Simulation summary

Crystal, Space group, Functional, Remark, Magnetization M [Bohr magnetons per atom]
monoclinic Gd(NO3)(OH)2, #4, r2SCAN, in its own antiferromagnetic order, 0.00